DFT results

PET-OMat-S (machine-learned potential) gives aluminum telluride (I41md) a formation energy per atom of -0.44 eV/atom. In experiments on Al2Te3 (phase not stated), the formation enthalpy is -78 kcal/mol (298 K, combustion microbomb calorimetry).
DFT (PBEsol) predicts that Rh3Ir3Gd2C2 (R-3m) ((2,2) superlattice) has an electronic DOS in a window of about ±0.4 eV centered on the Fermi energy of 0.421 states/eV per atom, a spin polarization P close to the Fermi level of -3.11 % and a largest local magnetic moment (spin contribution) of 6.793 Bohr magnetons.
WC predicts that yttrium disulfide (Immm) has a median energy of optical transitions of 5.220 eV.
MACE-MPA-0 (machine-learned potential) predicts that VCa2O3 (P-3m1) (remark: not the ground state) has a c44 of 86.16 GPa, a Voigt-Reuss-Hill Poisson ratio ν_VRH of 0.223, a polycrystalline longitudinal sound velocity of 7.797 km s⁻¹, a transverse acoustic velocity vT in polycrystalline form of 4.655 km s⁻¹ and a Debye temperature from elastic wave velocities of 657.0 K.